## tetragonal MgAg$_{6}$Al in P4/mmm, Cd substituting for Al (CdAl), substituted fraction x = 1/4
DFT-PBEsol results
substitution energy: 0.1 eV

## tetragonal LaY$_{2}$Pd$_{9}$ in P4/mmm, Sc substituting for Y (ScY), substituted fraction x = 1/4
r2SCAN+SOC results
remark: doubtful: it includes the strain energy of another functional's geometry
substitution energy: 0.2 eV

## NbIr in Pmma, V substituting for Nb (site 2 of 2), 1 in 12
MACE-MPA-0 (machine-learned potential) results
substitution energy: 0.2 eV

## ZB indium monophosphide, Re substituting for In (ReIn), substituted fraction x = 1/16
MS1 results
substitution energy: 2.7 eV